DFT results

With SevenNet-l3i5 (machine-learned potential), we obtain for Ca2SnTiO6 (P4/mmm) an atomic volume of 12.6 Å^3/atom.
Calculations on Cl3Cu2 (R-3c) with DFT (LDA) yield an atomic volume of 17.0 Å^3/atom.
With DFT (PBE), we obtain for FeMnPt (Fmm2) (uniaxially strained by -3% along [001]) an atomic volume of 13.0 Å^3/atom.
Calculations on GeSiCSn (P3m1) with MACE-MPA-0 (machine-learned potential) yield a formation energy from the elements of 0.42 eV atom⁻¹.
Calculations on B2Co3Y (P6/mmm) ((0001) biaxial strain, ε = +2%) with revPBE yield a density of electronic states g(E) within roughly 0.2 eV on either side of the Fermi level of 0.563 states/eV per atom.
With DFT (PBEsol), we obtain for CrBiMoSb3 (Pm) (-1.2% uniaxial strain along [100]) a computed E_gap of 0.00 eV.
With DFT (LDA), we obtain for Pb2SSe (P4/mmm) ((110) biaxial strain, ε = -1.2%) an E(ε) − E(0) of 4.394 meV/atom and an average of the two in-plane principal stresses (tension taken as positive) of -2.231 GPa.
With hybrid DFT (HSE06), we obtain for an isolated sheet of CdMg3O4 (remark: doubtful) an electron affinity of 2.77 eV.
Calculations on HfN3TiZr (Imm2) (biaxially strained by -3% in the (001) plane, cell otherwise fixed) with DFT (PBE) yield a ⟨dNN⟩ of 2.167 angstrom, a shortest center-to-vertex distance in the Zr coordination polyhedron of 2.173 angstrom and a distance from Zr to its farthest first-shell neighbor of 2.282 angstrom.
Calculations on Ni3W4 (Fmm2) with EAM (force field) (remark: doubtful: it relaxed to a cell whose proportions differ from the given one's by over 8%) yield a wavenumber of the lowest-lying optical phonon at the Brillouin zone centre (negative if imaginary) of 17.37 1/cm.
With DFT (r2SCAN), we obtain for VWC2 (Pmm2) a D_calc of 10.87 g/cc, a ⟨dNN⟩ of 2.151 angstrom, an a-axis length of 2.765 angstrom, a unit cell dimension b of 2.874 angstrom, a c-axis length of 4.975 angstrom and a ⟨d⟩ from the V site to its 6 NNs of 2.146 angstrom.
With DFT (PBEsol), we obtain for CsMo2O8V (P-3m1) a magnetization M of 0.17 μB per atom.